Calculated properties

V₃Co₂Pt [No. 123]; HSE06; B0 264 GPa
YScCSe [No. 186]; LDA; cell volume per atom 17.2 Å³ per atom